DFT results

r2SCAN meta-GGA predicts that the (010) facet of BiGaIn2S6 (P21/m) (t_film = 5.7 Å) has an IP of 6.19 eV.

r2SCAN meta-GGA gives the (010) facet of CdTe2Zn (Pmc21) (t_film = 7.7 Å) a calculated smallest direct gap of 2.058 eV.